DFT results

- half-Heusler titanium nickel tin: BLYP computed Eg (direct) 1.175 eV
- RhCoMnHf in F-43m: AM05 DOS within ~0.2 eV of EF 0.538 states/eV per atom, average electron speed at the Fermi level 3.123 10⁵ m/s, spin polarization P close to the Fermi level 10.36 %, largest on-site spin moment 3.674 Bohr magnetons